{"formula": "charge-compensated Sc-doped tetragonal HfO2 (P42/nmc) with Sc on 6.25% of cation sites and vacancies on 1.56% of O sites", "case": "in-plane lattice fixed to the polar phase's (001) plane at 0% biaxial strain, most stable orientation of this phase, one Hf30Sc2O63 special quasirandom structure", "xc": "r²SCAN+rVV10", "remark": "not checked against measurements; the tetragonal cell is distorted, and is tetragonal only on average", "pseudocubic short-axis length [Å]": 5.019, "intermediate pseudocubic lattice parameter [Å]": 5.072, "max(apc, bpc, cpc) [Å]": 5.224}
{"formula": "Ba-doped antipolar orthorhombic Pbca HfO2 with 3.12% Ba on the cation sites and 1.56% charge-compensating O vacancies on the O sites", "case": "in-plane lattice fixed to the polar phase's (001) plane at -2% biaxial strain, most stable orientation of this phase, one Hf31BaO63 special quasirandom structure", "xc": "r²SCAN+rVV10", "remark": "not checked against measurements", "pseudocubic short-axis length [Å]": 4.919, "intermediate pseudocubic lattice parameter [Å]": 5.148, "max(apc, bpc, cpc) [Å]": 5.254}
{"formula": "charge-compensated La-doped tetragonal Hf0.5Zr0.5O2 (P42/nmc) with La on 12.5% of cation sites and vacancies on 3.12% of O sites", "case": "in-plane lattice fixed to the polar phase's (111) plane at +2% biaxial strain, most stable orientation of this phase, one Hf14Zr14La4O62 special quasirandom structure", "xc": "LDA", "remark": "not checked against measurements; the tetragonal cell is distorted, and is tetragonal only on average", "pseudocubic short-axis length [Å]": 5.150, "intermediate pseudocubic lattice parameter [Å]": 5.152, "max(apc, bpc, cpc) [Å]": 5.155}
{"formula": "ZrO2 + 25 at.% Ti (cation basis), orthorhombic Pbca, antipolar", "case": "fully relaxed, single Zr24Ti8O64 SQS", "xc": "PBEsol", "remark": "not checked against measurements", "pseudocubic short-axis length [Å]": 4.937, "intermediate pseudocubic lattice parameter [Å]": 5.004, "max(apc, bpc, cpc) [Å]": 5.177}
{"formula": "P42/nmc tetragonal HfO2 containing 6.25% silicon on the metal sites", "case": "in-plane lattice fixed to the polar phase's (111) plane at +2% biaxial strain, most stable orientation of this phase, one Hf30Si2O64 special quasirandom structure", "xc": "r²SCAN+rVV10", "remark": "not checked against measurements; the tetragonal cell is distorted, and is tetragonal only on average", "pseudocubic short-axis length [Å]": 5.023, "intermediate pseudocubic lattice parameter [Å]": 5.114, "max(apc, bpc, cpc) [Å]": 5.198}
{"formula": "m-phase HfO2 (P21/c) containing gallium at 12.5% and tantalum at 12.5% of all cations", "case": "fully relaxed, single Hf24Ga4Ta4O64 SQS", "xc": "r²SCAN+rVV10", "remark": "not checked against measurements", "pseudocubic short-axis length [Å]": 5.054, "intermediate pseudocubic lattice parameter [Å]": 5.090, "max(apc, bpc, cpc) [Å]": 5.278}
{"formula": "monoclinic (P21/c) ZrO2 with Ba on 3.12% of the cation sites and Nb on 6.25% of the cation sites", "case": "stress-free, one quasi-random Zr29Nb2BaO64 cell", "xc": "r2SCAN", "remark": "not checked against measurements", "pseudocubic short-axis length [Å]": 5.166, "intermediate pseudocubic lattice parameter [Å]": 5.242, "max(apc, bpc, cpc) [Å]": 5.327}
{"formula": "Sr-substituted m-phase ZrO2 (P21/c) with a Sr cation fraction of 6.25% and a compensating O-vacancy fraction of 3.12%", "case": "fully relaxed, single Zr30Sr2O62 SQS", "xc": "r²SCAN+rVV10", "remark": "not checked against measurements", "pseudocubic short-axis length [Å]": 5.166, "intermediate pseudocubic lattice parameter [Å]": 5.223, "max(apc, bpc, cpc) [Å]": 5.343}
{"formula": "monoclinic (P21/c) ZrO2 with Er on 18.8% of the cation sites and compensating vacancies on 4.69% of the O sites", "case": "stress-free, one quasi-random Zr26Er6O61 cell", "xc": "HSE06", "remark": "not checked against measurements", "pseudocubic short-axis length [Å]": 5.213, "intermediate pseudocubic lattice parameter [Å]": 5.225, "max(apc, bpc, cpc) [Å]": 5.353}
{"formula": "HfO2, tetragonal, S.G. P42/nmc, cation sites 6.25% Mg and 12.5% Ta", "case": "fully relaxed, single Hf26Ta4Mg2O64 SQS", "xc": "PBEsol", "remark": "not checked against measurements; the tetragonal cell is distorted, and is tetragonal only on average", "pseudocubic short-axis length [Å]": 5.027, "intermediate pseudocubic lattice parameter [Å]": 5.045, "max(apc, bpc, cpc) [Å]": 5.163}
{"formula": "monoclinic (P21/c) HfO2 with Sr on 9.38% of the cation sites and compensating vacancies on 4.69% of the O sites", "case": "stress-free, one quasi-random Hf29Sr3O61 cell", "xc": "PBEsol", "remark": "not checked against measurements", "pseudocubic short-axis length [Å]": 5.156, "intermediate pseudocubic lattice parameter [Å]": 5.187, "max(apc, bpc, cpc) [Å]": 5.320}
{"formula": "charge-compensated Sb-doped tetragonal ZrO2 (P42/nmc) with Sb on 18.8% of cation sites and vacancies on 4.69% of O sites", "case": "fully relaxed, single Zr26Sb6O61 SQS", "xc": "r2SCAN", "remark": "not checked against measurements; the tetragonal cell is distorted, and is tetragonal only on average", "pseudocubic short-axis length [Å]": 5.153, "intermediate pseudocubic lattice parameter [Å]": 5.160, "max(apc, bpc, cpc) [Å]": 5.265}
{"formula": "polar orthorhombic (Pca21) ZrO2 with Ca on 3.12% of the cation sites and compensating vacancies on 1.56% of the O sites", "case": "clamped to the polar phase's (001) plane at +2% biaxial strain, in its own lowest orientation, one quasi-random Zr31CaO63 cell", "xc": "PBEsol", "remark": "not checked against measurements", "pseudocubic short-axis length [Å]": 4.994, "intermediate pseudocubic lattice parameter [Å]": 5.156, "max(apc, bpc, cpc) [Å]": 5.364}
{"formula": "polar orthorhombic (Pca21) ZrO2 with Ce on 6.25% of the cation sites", "case": "clamped to the polar phase's (111) plane at +3% biaxial strain, in its own lowest orientation, one quasi-random Zr30Ce2O64 cell", "xc": "PBEsol", "remark": "not checked against measurements", "pseudocubic short-axis length [Å]": 5.145, "intermediate pseudocubic lattice parameter [Å]": 5.145, "max(apc, bpc, cpc) [Å]": 5.339}
{"formula": "t-HfO2 (P42/nmc)", "case": "in-plane lattice fixed to the polar phase's (101) plane at 0% biaxial strain, most stable orientation of this phase", "xc": "r2SCAN", "remark": "not checked against measurements", "pseudocubic short-axis length [Å]": 5.030, "intermediate pseudocubic lattice parameter [Å]": 5.066, "max(apc, bpc, cpc) [Å]": 5.208}
{"formula": "m-phase ZrO2 (P21/c) containing yttrium at 3.12% and tantalum at 3.12% of all cations", "case": "fully relaxed, single Zr30YTaO64 SQS", "xc": "r²SCAN+rVV10", "remark": "not checked against measurements", "pseudocubic short-axis length [Å]": 5.130, "intermediate pseudocubic lattice parameter [Å]": 5.235, "max(apc, bpc, cpc) [Å]": 5.287}
{"formula": "Gd,Sc-codoped m-ZrO2 (P21/c), 3.12% Gd and 3.12% Sc per cation site, compensating V_O on 1.56% of O sites", "case": "fully relaxed, single Zr30GdScO63 SQS", "xc": "HSE06", "remark": "not checked against measurements", "pseudocubic short-axis length [Å]": 5.166, "intermediate pseudocubic lattice parameter [Å]": 5.209, "max(apc, bpc, cpc) [Å]": 5.324}
{"formula": "tetragonal (P42/nmc) HfO2 with Ca on 3.12% of the cation sites and compensating vacancies on 1.56% of the O sites", "case": "clamped to the polar phase's (111) plane at +1% biaxial strain, in its own lowest orientation, one quasi-random Hf31CaO63 cell", "xc": "PBEsol", "remark": "not checked against measurements; the tetragonal cell is distorted, and is tetragonal only on average", "pseudocubic short-axis length [Å]": 5.058, "intermediate pseudocubic lattice parameter [Å]": 5.091, "max(apc, bpc, cpc) [Å]": 5.166}
{"formula": "Sr-substituted m-phase Hf0.5Zr0.5O2 (P21/c) with a Sr cation fraction of 3.12% and a compensating O-vacancy fraction of 1.56%", "case": "in-plane lattice fixed to the polar phase's (111) plane at +1% biaxial strain, most stable orientation of this phase, one Zr16Hf15SrO63 special quasirandom structure", "xc": "r²SCAN+rVV10", "remark": "not checked against measurements", "pseudocubic short-axis length [Å]": 4.945, "intermediate pseudocubic lattice parameter [Å]": 5.104, "max(apc, bpc, cpc) [Å]": 5.307}
{"formula": "tetragonal (P42/nmc) Hf0.5Zr0.5O2 with Ca on 6.25% of the cation sites and compensating vacancies on 3.12% of the O sites", "case": "stress-free, one quasi-random Hf15Zr15Ca2O62 cell", "xc": "r2SCAN", "remark": "not checked against measurements; the tetragonal cell is distorted, and is tetragonal only on average", "pseudocubic short-axis length [Å]": 5.114, "intermediate pseudocubic lattice parameter [Å]": 5.117, "max(apc, bpc, cpc) [Å]": 5.165}
{"formula": "Hf0.5Zr0.5O2 + 6.25 at.% Si (cation basis), orthorhombic Pbca, antipolar", "case": "in-plane lattice fixed to the polar phase's (001) plane at -1% biaxial strain, most stable orientation of this phase, one Hf15Zr15Si2O64 special quasirandom structure", "xc": "r2SCAN", "remark": "not checked against measurements", "pseudocubic short-axis length [Å]": 4.984, "intermediate pseudocubic lattice parameter [Å]": 5.066, "max(apc, bpc, cpc) [Å]": 5.267}
{"formula": "tetragonal (P42/nmc) ZrO2 with Ga on 3.12% of the cation sites and Nb on 3.12% of the cation sites", "case": "stress-free, one quasi-random Zr30GaNbO64 cell", "xc": "PBEsol", "remark": "not checked against measurements", "pseudocubic short-axis length [Å]": 5.060, "intermediate pseudocubic lattice parameter [Å]": 5.064, "max(apc, bpc, cpc) [Å]": 5.183}
{"formula": "Nd-substituted m-phase ZrO2 (P21/c) with a Nd cation fraction of 12.5% and a compensating O-vacancy fraction of 3.12%", "case": "fully relaxed, single Zr28Nd4O62 SQS", "xc": "r²SCAN+rVV10", "remark": "not checked against measurements", "pseudocubic short-axis length [Å]": 5.196, "intermediate pseudocubic lattice parameter [Å]": 5.264, "max(apc, bpc, cpc) [Å]": 5.343}
{"formula": "monoclinic (P21/c) Hf0.5Zr0.5O2 with Ba on 6.25% of the cation sites and compensating vacancies on 3.12% of the O sites", "case": "clamped to the polar phase's (111) plane at +2% biaxial strain, in its own lowest orientation, one quasi-random Hf15Zr15Ba2O62 cell", "xc": "r2SCAN", "remark": "not checked against measurements", "pseudocubic short-axis length [Å]": 4.993, "intermediate pseudocubic lattice parameter [Å]": 5.190, "max(apc, bpc, cpc) [Å]": 5.356}
{"formula": "t-phase ZrO2 (P42/nmc) doped with 12.5% Nb (cation-site basis) and 6.25% N (anion-site basis)", "case": "fully relaxed, single Zr28Nb4O60N4 SQS", "xc": "r²SCAN+rVV10", "remark": "not checked against measurements", "pseudocubic short-axis length [Å]": 5.076, "intermediate pseudocubic lattice parameter [Å]": 5.080, "max(apc, bpc, cpc) [Å]": 5.218}
{"formula": "antipolar orthorhombic (Pbca) HfO2 with Ti on 3.12% of the cation sites", "case": "stress-free, one quasi-random Hf31TiO64 cell", "xc": "r²SCAN+rVV10", "remark": "not checked against measurements", "pseudocubic short-axis length [Å]": 4.982, "intermediate pseudocubic lattice parameter [Å]": 5.040, "max(apc, bpc, cpc) [Å]": 5.212}
{"formula": "t-Hf0.5Zr0.5O2 (P42/nmc)", "case": "in-plane lattice fixed to the polar phase's (101) plane at -2% biaxial strain, most stable orientation of this phase, one Hf16Zr16O64 special quasirandom structure", "xc": "PBEsol", "remark": "not checked against measurements", "pseudocubic short-axis length [Å]": 4.934, "intermediate pseudocubic lattice parameter [Å]": 5.083, "max(apc, bpc, cpc) [Å]": 5.191}
{"formula": "charge-compensated Nd-doped tetragonal ZrO2 (P42/nmc) with Nd on 18.8% of cation sites and vacancies on 4.69% of O sites", "case": "fully relaxed, single Zr26Nd6O61 SQS", "xc": "PBEsol", "remark": "not checked against measurements; the tetragonal cell is distorted, and is tetragonal only on average; nearer to cubic than to tetragonal", "pseudocubic short-axis length [Å]": 5.164, "intermediate pseudocubic lattice parameter [Å]": 5.172, "max(apc, bpc, cpc) [Å]": 5.180}
{"formula": "HfO2 in the monoclinic P21/c phase, Nb substituting on 6.25% of cation sites and N on 3.12% of anion sites", "case": "fully relaxed, single Hf30Nb2O62N2 SQS", "xc": "r2SCAN", "remark": "not checked against measurements", "pseudocubic short-axis length [Å]": 5.106, "intermediate pseudocubic lattice parameter [Å]": 5.171, "max(apc, bpc, cpc) [Å]": 5.298}
{"formula": "Al-substituted m-phase Hf0.5Zr0.5O2 (P21/c) with an Al cation fraction of 12.5% and a compensating O-vacancy fraction of 3.12%", "case": "in-plane lattice fixed to the polar phase's (111) plane at +2% biaxial strain, most stable orientation of this phase, one Hf14Zr14Al4O62 special quasirandom structure", "xc": "PBEsol", "remark": "not checked against measurements", "pseudocubic short-axis length [Å]": 4.891, "intermediate pseudocubic lattice parameter [Å]": 5.094, "max(apc, bpc, cpc) [Å]": 5.310}
{"formula": "polar orthorhombic (Pca21) Hf0.5Zr0.5O2 with Ce on 6.25% of the cation sites", "case": "in-plane lattice fixed to the polar phase's (001) plane at +1% biaxial strain, most stable orientation of this phase, one Hf15Zr15Ce2O64 special quasirandom structure", "xc": "LDA", "remark": "not checked against measurements", "pseudocubic short-axis length [Å]": 4.993, "intermediate pseudocubic lattice parameter [Å]": 5.075, "max(apc, bpc, cpc) [Å]": 5.267}
{"formula": "Hf0.5Zr0.5O2, tetragonal, S.G. P42/nmc, cation sites 6.25% Al and 6.25% Ta", "case": "fully relaxed, single Hf14Zr14Al2Ta2O64 SQS", "xc": "r²SCAN+rVV10", "remark": "not checked against measurements; the tetragonal cell is distorted, and is tetragonal only on average", "pseudocubic short-axis length [Å]": 5.042, "intermediate pseudocubic lattice parameter [Å]": 5.060, "max(apc, bpc, cpc) [Å]": 5.229}